A Ga atom (bonded to 4 O at 1.81 to 1.93 Å) in amorphous InGaZnO4 (defect-free, quenched sample 3) was studied in r2SCAN (remark: such values missed their lab check; a learned potential made the glass), where its ⁷¹Ga quadrupolar coupling constant C_Q equals 30.0 MHz and its ηQ equals 0.57.